DFT results

| formula | system | method | remark | result |
|---|---|---|---|---|
| unsupported (0001) nanosheet of 4 cation layers taken from the wurtzite polymorph of AlN (P6_3mc) | 2×2 cell, with 3 × (F⁻ added on the positive face and H⁺ added on the negative face) per 33 Å² cell | one-shot HSE06 on r2SCAN+rVV10 orbitals and geometries | not checked against measurements; sensitive to the arrangement of H; the k-mesh can miss a band edge | electron affinity from the bulk CBM at the positive polar surface 4.34 eV; E_vac − E_CBM(bulk) at the negative polar face -0.53 eV |
| slab model of the orthorhombic Pca21 Hf0.5Zr0.5O2 (111) surface (free-standing, 2 cation layers) | polar axis c, Hf and Zr in alternate planes, bare | r2SCAN+rVV10 | not checked against measurements; the k-mesh can miss a band edge | electron affinity from the bulk CBM at the positive polar surface 2.31 eV; E_vac − E_CBM(bulk) at the negative polar face 3.07 eV |
| free-standing (100) slab of monoclinic (P21/c) HfO2 with 8 cation layers | bare | HSE06 on r2SCAN+rVV10 geometries | not checked against measurements; the k-mesh can miss a band edge | mean electron affinity χ of the two faces, referenced to the bulk conduction band minimum 3.01 eV |
| a free-standing (10-10) film of 6 cation layers cut from wurtzite (P63mc) GaN | 2×1 cell, with 2 NH3 taken up on each face per 33 Å² cell | one-shot HSE06 on r2SCAN+rVV10 orbitals and geometries | not checked against measurements; sensitive to the arrangement of H; the k-mesh can miss a band edge | mean electron affinity χ of the two faces, referenced to the bulk conduction band minimum 2.72 eV |